Calculated properties

With PBEsol on r²SCAN geometries, we obtain for In migration by the vacancy mechanism in TiN (Fm-3m) (on N's site, paired with a vacancy of N) (remark: not checked against measurements; an upper bound; activation energies built on it missed their lab check) a migration barrier in all three dimensions of 3.17 eV and an E_saddle,max (solute hops) − E_min (solute–vacancy pair) of 1.59 eV.
With PBEsol, we obtain for Ni migration by the interstitial mechanism in Cu2O (Pn-3m) (path: the lowest for long-range travel, charge 0) (remark: not checked against measurements) an E_mig of 0.44 eV.
Calculations on vacancy-mediated iron diffusion in cubic ScAl (#221) (on Sc's site, paired with a vacancy of Sc) with r2SCAN (remark: not checked against measurements; activation energies built on it missed their lab check) yield a migration barrier in all three dimensions of 1.46 eV and an E_saddle,max (solute hops) − E_min (solute–vacancy pair) of 1.46 eV.
Calculations on Ag(i) diffusion in orthorhombic rhodium silicide (RhSi) (#62) (axes b < a < c) with RPBE on r²SCAN geometries (remark: not checked against measurements) yield an energy barrier for migration parallel to [010] of 0.90 eV, a migration barrier within the (100) plane of 1.44 eV, a migration barrier in all three dimensions of 1.55 eV, a formation energy of the highest transition state for Ag migration, referenced to bulk Ag of 4.70 eV, an E_int − E_min, with E_int for the true interstitial and E_min for the lowest-energy form, on a host site of 0.90 eV and a diffusion barrier between interstitial sites, excluding paths that rest on a host atom's site of 1.78 eV.
Calculations on vacancy-mediated iron diffusion in tetragonal Nb4N3 (#139) (on Nb's site, paired with a vacancy of Nb) with r2SCAN (remark: not checked against measurements; activation energies built on it missed their lab check) yield a migration barrier within the (001) plane of 3.44 eV, an upper bound on the 3D migration barrier of 3.73 eV and an E_saddle,max (solute hops) − E_min (solute–vacancy pair) of 1.30 eV.
Calculations on vacancy-mediated bismuth diffusion in trigonal divanadium nitride (V2N) (#162) (on V's site, paired with a vacancy of V) with r2SCAN (remark: not checked against measurements; activation energies built on it missed their lab check) yield a migration barrier within the (001) plane of 3.72 eV, an upper bound on the 3D migration barrier of 3.99 eV and an E_saddle,max (solute hops) − E_min (solute–vacancy pair) of 3.10 eV.
Calculations on diffusion of the pair of substitutional S and a vacancy on Ni sites along the Σ9 (221)[1-10] symmetric tilt grain boundary in CsCl-type NiAl with r2SCAN (remark: not checked against measurements; a path might leave an antisite behind; a lower path may exist) yield a barrier height for diffusive migration along [1-10] of 2.07 eV, a barrier height for diffusive migration along [11-4] of 2.60 eV, an excess migration barrier over bulk for the easiest direction of -0.81 eV and a migration barrier in the easiest direction minus the bulk's, plus the segregation energy of -2.27 eV.
With r2SCAN, we obtain for vacancy-mediated tin diffusion in hexagonal molybdenum phosphide (MoP) (#187) (on Mo's site, paired with a vacancy of Mo) (remark: not checked against measurements; a structure wasn't relaxed in its final electronic state; an upper bound; activation energies built on it missed their lab check) a migration barrier within the (001) plane of 3.77 eV, an upper bound on the 3D migration barrier of 4.52 eV and an E_saddle,max (solute hops) − E_min (solute–vacancy pair) of 0.62 eV.
With PBEsol, we obtain for Au migration by the interstitial mechanism in zinc-blende GaP (F-43m) (path: the lowest for long-range travel, charge -1) (remark: not checked against measurements) an E_mig of 0.93 eV.
With r2SCAN, we obtain for diffusion of the interstitial Cu along the Σ5 (210)[001] symmetric tilt grain boundary in rock-salt ZrN (remark: not checked against measurements) a barrier height for diffusive migration along [001] of 0.96 eV, a barrier height for diffusive migration along [1-20] of 4.76 eV, an excess migration barrier over bulk for the easiest direction of 0.20 eV and a migration barrier in the easiest direction minus the bulk's, plus the segregation energy of -7.35 eV.
Calculations on vacancy-mediated tungsten diffusion in cubic gold (Au) (#225) (on Au's site, paired with a vacancy of Au) with RPBE on r²SCAN geometries (remark: not checked against measurements) yield a migration barrier in all three dimensions of 1.49 eV, an E_saddle,max (solute hops) − E_min (solute–vacancy pair) of 1.49 eV and a vacancy–solute binding energy, positive for attraction of 0.08 eV.
Calculations on vacancy-mediated magnesium diffusion in tetragonal molybdenum disilicide (MoSi2) (#139) (on Si's site, paired with a vacancy of Si) with optB86b-vdW on r²SCAN geometries (remark: not checked against measurements; activation energies built on it missed their lab check) yield a migration barrier within the (001) plane of 0.67 eV, an upper bound on the 3D migration barrier of 1.89 eV and an E_saddle,max (solute hops) − E_min (solute–vacancy pair) of 0.33 eV.